{"compound": "FePd2Ni5", "space_group": "I4/mmm", "system": "at 6 GPa", "method": "r²SCAN+rVV10", "N(E) within ~0.2 eV of E_F [states/eV per atom]": 0.687, "spin polarization around the Fermi energy [%]": -54.60, "max. atomic spin moment m_s [μ_B]": 3.110}
{"compound": "Sr2TaO4", "space_group": "I4/mmm", "system": "uniaxial strain ε = -1.5% along [100]", "method": "LDA", "N(E) within ~0.2 eV of E_F [states/eV per atom]": 0.361}
{"compound": "YScPt2", "space_group": "P4/mmm", "method": "AM05", "N(E) within ~0.2 eV of E_F [states/eV per atom]": 0.608, "average Fermi velocity [10⁵ m/s]": 6.258}
{"compound": "BaCuZn2", "space_group": "Cmcm", "method": "r2SCAN", "N(E) within ~0.2 eV of E_F [states/eV per atom]": 0.459}
{"compound": "CdSnS", "space_group": "P3m1", "system": "+2.4% equibiaxial strain in (0001), other strain components zero", "method": "LAK", "N(E) within ~0.2 eV of E_F [states/eV per atom]": 0.294, "average Fermi velocity [10⁵ m/s]": 6.416}
{"compound": "VReFe4", "space_group": "F-43m", "system": "+2% equibiaxial strain in (001), other strain components zero", "method": "PBEsol", "N(E) within ~0.2 eV of E_F [states/eV per atom]": 1.490, "spin polarization around the Fermi energy [%]": 9.90, "max. atomic spin moment m_s [μ_B]": 1.172, "magnetocrystalline anisotropy energy (positive for an easy axis) [meV per atom]": -0.035, "K_MCA (> 0 for an easy axis) [MJ/m³]": -0.480, "orbital moment m_orb of the most strongly magnetic element [μ_B]": 0.050}
{"compound": "Au2CdPbS3Te", "space_group": "Cm", "method": "PBEsol", "remark": "doubtful: the cell's symmetry or starting geometry may have kept it from a lower structure", "N(E) within ~0.2 eV of E_F [states/eV per atom]": 0.485, "Voigt–Reuss–Hill shear modulus [GPa]": 8.58, "VRH Young's modulus [GPa]": 24.55}
{"compound": "Sn4ZnTe5", "space_group": "R-3m", "method": "r2SCAN", "N(E) within ~0.2 eV of E_F [states/eV per atom]": 0.125}
{"compound": "Ge3Si2C", "space_group": "Cm", "system": "-1% biaxial strain in the (001) plane", "method": "r2SCAN", "N(E) within ~0.2 eV of E_F [states/eV per atom]": 0.064, "elastic strain energy [meV per atom]": 2.615, "direction-averaged in-plane stress σ_ip (positive for tension) [GPa]": -2.314}
{"compound": "Hf2S (dihafnium sulfide)", "space_group": "P6_3/mmc", "system": "uniaxial strain ε = -0.8% along [1-100]", "method": "WC", "remark": "doubtful", "N(E) within ~0.2 eV of E_F [states/eV per atom]": 0.509}
{"compound": "Ca2TlGaN2", "space_group": "P4mm", "method": "PBEsol", "remark": "doubtful: the k-mesh, or the interpolation on it, may be too coarse", "N(E) within ~0.2 eV of E_F [states/eV per atom]": 0.133}
{"compound": "NiSnBiSb", "space_group": "Pm", "method": "PBEsol", "N(E) within ~0.2 eV of E_F [states/eV per atom]": 0.537}
{"compound": "Zr5W2", "space_group": "R-3m", "method": "HISS", "remark": "doubtful: the cells may differ in a second way, such as a distortion that only some of them made, so their differences needn't come from the stated change", "N(E) within ~0.2 eV of E_F [states/eV per atom]": 0.771}
{"compound": "FeCo4Mn", "space_group": "P6/mmm", "method": "HSE06", "N(E) within ~0.2 eV of E_F [states/eV per atom]": 0.490, "spin polarization around the Fermi energy [%]": -57.55, "max. atomic spin moment m_s [μ_B]": 3.781}
{"compound": "Ti2AuAg", "space_group": "Pmma", "system": "in the unit cell of Zr2AuAg", "method": "PBEsol", "N(E) within ~0.2 eV of E_F [states/eV per atom]": 0.700}
{"compound": "PbHgTe2", "space_group": "Amm2", "method": "rev-vdW-DF2", "N(E) within ~0.2 eV of E_F [states/eV per atom]": 0.584}
{"compound": "Y5AgIn4", "space_group": "P4/mmm", "method": "OFR2", "N(E) within ~0.2 eV of E_F [states/eV per atom]": 0.676}
{"compound": "CaAuGa6", "space_group": "P4/mmm", "method": "vdW-DF", "N(E) within ~0.2 eV of E_F [states/eV per atom]": 0.297}
{"compound": "Ru2CuAl6", "space_group": "C2/m", "system": "uniaxial strain ε = +2.4% along [100]", "method": "SCAN", "N(E) within ~0.2 eV of E_F [states/eV per atom]": 0.200}
{"compound": "Rh5Sn3", "space_group": "Cmmm", "system": "-3.6% equibiaxial strain in (001), other strain components zero", "method": "PBEsol", "N(E) within ~0.2 eV of E_F [states/eV per atom]": 0.557, "elastic strain energy [meV per atom]": 64.28, "direction-averaged in-plane stress σ_ip (positive for tension) [GPa]": -19.75}
{"compound": "Ir5Ni", "space_group": "Amm2", "system": "under 8 GPa pressure", "method": "LAK", "N(E) within ~0.2 eV of E_F [states/eV per atom]": 1.238}
{"compound": "TiPt2S3Se3", "space_group": "P3m1", "method": "r2SCAN", "N(E) within ~0.2 eV of E_F [states/eV per atom]": 0.098}
{"compound": "Zr6AuSn", "space_group": "Pm-3", "method": "r²SCAN+rVV10", "N(E) within ~0.2 eV of E_F [states/eV per atom]": 0.614}
{"compound": "Ti3TaTl2C2", "space_group": "P3m1", "system": "under 4.5 GPa pressure", "method": "PBEsol", "N(E) within ~0.2 eV of E_F [states/eV per atom]": 0.358}